First-principles data

* amorphous SiO2 capped with amorphous Al2O3, O vacancy (charge +2; 1.2 Å into the amorphous Al2O3 from the interface; nearest its centre are O at 1.7 Å, Al at 1.9 Å and Al at 2.0 Å) in a stack: PBEsol on HSE06 geometries (remark: atoms' shifts narrowly missed their lab check; one small model of the interface; includes a wider rearrangement of the stack) initial-state shift in the 2p binding energy of one aluminum atom caused by the defect centered 3.2 Å away 1.30 eV, initial-state shift in the 2p binding energy of one silicon atom caused by the defect centered 3.3 Å away 2.48 eV, initial-state shift in the 1s binding energy of one oxygen atom caused by the defect centered 3.4 Å away 0.91 eV, initial-state shift in the 2p binding energy of one aluminum atom caused by the defect centered 3.4 Å away 0.77 eV, initial-state shift in the 1s binding energy of one oxygen atom caused by the defect centered 3.5 Å away 1.24 eV
* TiN(001)/a-Al2O3/TiN(001) (+5.2 O/nm²), O vacancy (3.9 Å into the amorphous Al2O3 from the electrode's outer plane; nearest its centre are Al at 2.2 Å, Al at 2.2 Å and O at 2.3 Å) in a stack: PBEsol on r2SCAN geometries (remark: atoms' shifts narrowly missed their lab check; one small model of the interface; the stack has a lower, rebuilt form) initial-state shift in the 2p binding energy of one aluminum atom caused by the defect centered 3.4 Å away 0.29 eV, initial-state shift in the 1s binding energy of one oxygen atom caused by the defect centered 3.4 Å away 0.15 eV, initial-state shift in the 2p binding energy of one aluminum atom caused by the defect centered 3.5 Å away 0.23 eV, initial-state shift in the 2p binding energy of one aluminum atom caused by the defect centered 3.6 Å away 0.49 eV
* amorphous InGaZn4O7 capped with amorphous Al2O3, O vacancy with added 2 H (charge +4; 1.6 Å into the amorphous Al2O3 from the interface; nearest its centre are O at 1.3 Å, H at 1.4 Å and O at 1.8 Å) in a stack: PBEsol on HSE06 geometries (remark: atoms' shifts narrowly missed their lab check; one small model of the interface; includes a wider rearrangement of the stack; atoms move off their sites; the passivant doesn't stay bonded at the defect) initial-state shift in the 2p binding energy of one aluminum atom caused by the defect centered 2.8 Å away 0.70 eV, initial-state shift in the 1s binding energy of one oxygen atom caused by the defect centered 2.8 Å away 1.71 eV, defect-induced O 1s core-level binding energy shift (initial-state approximation, single atom at 3.0 Å from the defect centre, lower-valued of 2 groups there) 0.61 eV, defect-induced O 1s core-level binding energy shift (initial-state approximation, single atom at 3.0 Å from the defect centre, higher-valued of 2 groups there) 1.23 eV, initial-state shift in the 2p binding energy of one aluminum atom caused by the defect centered 3.0 Å away 0.66 eV, initial-state shift in the 2p binding energy of one aluminum atom caused by the defect centered 3.1 Å away 0.91 eV